r2SCAN with semicore states run on amorphous-phase InGaZnO4, O atom (bonded to 2 Ga and 1 Zn at 1.84 to 1.91 Å), defect-free, quenched sample 7 (remark: such values missed their lab check; a learned potential made the glass) finished: quadrupole coupling C_Q of ¹⁷O = 4.38 MHz
r²SCAN run on non-crystalline In-Ga oxide of metal composition In:Ga = 1:1, O atom (bonded to 2 In and 1 Ga at 1.83 to 2.21 Å), defect-free, quenched sample 3 (remark: such values missed their lab check; a learned potential made the glass) finished: quadrupole coupling C_Q of ¹⁷O = 4.51 MHz, field-gradient asymmetry η = 0.22
HSE06 on r2SCAN geometries run on non-crystalline In-Zn oxide of metal composition In:Zn = 1:1, O atom (bonded to 2 In and 2 Zn; 2.47 Å from the defect) at interstitial H (charge -1; as a hydroxyl; nearest metals In at 2.6 Å, Zn at 2.6 Å, In at 2.6 Å, Zn at 2.7 Å and In at 2.9 Å) (remark: such values missed their lab check; a learned potential made the glass; it may ionize in a larger cell; metals trap two of the electrons, and in HSE06 such forms are almost never as stable as charge +1) finished: quadrupole coupling C_Q of ¹⁷O = 2.94 MHz
LAK on r2SCAN geometries run on amorphous 2:1:1 indium-gallium-zinc oxide, O atom (bonded to 2 In and 2 Zn; 2.77 Å from the defect) at an O vacancy (charge +2; the missing O was bonded to 3 In and 1 Zn; nearest metals In at 2.4 Å, Zn at 2.5 Å, In at 2.6 Å, In at 2.6 Å and In at 3.4 Å) (remark: such values missed their lab check; a learned potential made the glass) finished: quadrupole coupling C_Q of ¹⁷O = -1.55 MHz
HSE06 on r2SCAN geometries run on amorphous 2:1:2 indium-gallium-zinc oxide, O atom (bonded to 1 In and 3 Zn at 1.91 to 2.14 Å), defect-free, quenched sample 1 (remark: such values missed their lab check; a learned potential made the glass) finished: quadrupole coupling C_Q of ¹⁷O = 1.73 MHz
LAK on r2SCAN geometries run on amorphous-phase Ga2O3, O atom (bonded to 3 Ga at 1.81 to 1.88 Å), defect-free, quenched sample 2 (remark: such values missed their lab check; a learned potential made the glass) finished: quadrupole coupling C_Q of ¹⁷O = 4.77 MHz
LAK on r2SCAN geometries run on amorphous In-Ga-Zn oxide (In:Ga:Zn = 4:2:3), O atom (bonded to 2 In and 1 Ga; 2.82 Å from the defect) at an O vacancy (charge 0; the missing O was bonded to 3 In; nearest metals In at 1.6 Å, In at 2.0 Å, In at 2.2 Å, Ga at 3.0 Å and Zn at 3.2 Å) (remark: such values missed their lab check; a learned potential made the glass) finished: quadrupole coupling C_Q of ¹⁷O = 5.37 MHz
r²SCAN run on non-crystalline In-Ga oxide of metal composition In:Ga = 3:1, O atom (bonded to 2 In and 1 Ga; 2.85 Å from the defect) at interstitial H (charge +1; as a hydroxyl; nearest metals In at 2.8 Å, Ga at 2.9 Å, In at 2.9 Å, In at 3.1 Å and In at 3.1 Å) (remark: such values missed their lab check; a learned potential made the glass; includes a lasting rearrangement of the glass) finished: quadrupole coupling C_Q of ¹⁷O = 5.19 MHz, field-gradient asymmetry η = 0.28
LAK on r2SCAN geometries run on non-crystalline Ga-Zn oxide of metal composition Ga:Zn = 5:1, O atom (bonded to 4 Ga; to 3 Ga without the defect; 2.34 Å from the defect) at interstitial H (charge -1; as H on metal; nearest metals Ga at 1.7 Å, Ga at 2.0 Å, Ga at 2.2 Å, Ga at 2.7 Å and Ga at 2.9 Å) (remark: such values missed their lab check; a learned potential made the glass; usually not the lowest form at this charge) finished: quadrupole coupling C_Q of ¹⁷O = -2.71 MHz
HSE06 on r2SCAN geometries run on amorphous In2O3, O atom (bonded to 4 In; 2.82 Å from the defect) at interstitial H (charge -1; as a hydroxyl; nearest metals In at 2.6 Å, In at 2.7 Å, In at 2.8 Å, In at 2.9 Å and In at 2.9 Å) (remark: such values missed their lab check; a learned potential made the glass; it may ionize in a larger cell; metals trap two of the electrons, and in HSE06 such forms are almost never as stable as charge +1; includes a lasting rearrangement of the glass) finished: quadrupole coupling C_Q of ¹⁷O = -1.76 MHz
r²SCAN run on amorphous In-Ga-Zn oxide (In:Ga:Zn = 1:3:2), O atom (bonded to 2 Ga and 1 Zn at 1.82 to 2.02 Å), defect-free, quenched sample 5 (remark: such values missed their lab check; a learned potential made the glass) finished: quadrupole coupling C_Q of ¹⁷O = 4.02 MHz, field-gradient asymmetry η = 0.40
HSE06 on r2SCAN geometries run on amorphous 1:1:2 indium-gallium-zinc oxide, O atom (bonded to 2 In and 2 Zn at 2.03 to 2.11 Å), defect-free, quenched sample 1 (remark: such values missed their lab check; a learned potential made the glass) finished: quadrupole coupling C_Q of ¹⁷O = -2.21 MHz
HSE06 on r2SCAN geometries run on non-crystalline In-Zn oxide of metal composition In:Zn = 1:2, O atom (bonded to 2 In and 2 Zn; 3.27 Å from the defect) at an O vacancy (charge 0; the missing O was bonded to 2 In and 2 Zn; nearest metals In at 2.0 Å, Zn at 2.0 Å, Zn at 2.1 Å, In at 2.4 Å and Zn at 3.4 Å) (remark: such values missed their lab check; a learned potential made the glass; it may ionize in a larger cell; the sign means little, as η is near 1) finished: quadrupole coupling C_Q of ¹⁷O = -1.27 MHz
r²SCAN run on amorphous 3:1:2 indium-gallium-zinc oxide, O atom (bonded to 2 In and 1 Zn at 1.89 to 2.17 Å), defect-free, quenched sample 2 (remark: such values missed their lab check; a learned potential made the glass) finished: quadrupole coupling C_Q of ¹⁷O = 4.86 MHz, field-gradient asymmetry η = 0.71
HSE06 on r2SCAN geometries run on amorphous In-Ga oxide (In:Ga = 1:5), O atom (bonded to 1 In and 2 Ga; 3.48 Å from the defect) at an O vacancy holding two H (charge 0; as two H on metals; the missing O was bonded to 3 Ga; nearest metals Ga at 2.0 Å, Ga at 2.0 Å, Ga at 2.5 Å, Ga at 3.2 Å and Ga at 3.6 Å) (remark: such values missed their lab check; a learned potential made the glass) finished: quadrupole coupling C_Q of ¹⁷O = 6.27 MHz
r²SCAN run on non-crystalline Ga-Zn oxide of metal composition Ga:Zn = 1:5, O atom (bonded to 1 Ga and 3 Zn; 3.22 Å from the defect) at an O vacancy (charge 0; the missing O was bonded to 4 Zn; nearest metals Zn at 1.5 Å, Zn at 1.7 Å, Zn at 2.0 Å, Zn at 2.1 Å and Zn at 2.8 Å) (remark: such values missed their lab check; a learned potential made the glass) finished: quadrupole coupling C_Q of ¹⁷O = -1.66 MHz, field-gradient asymmetry η = 0.86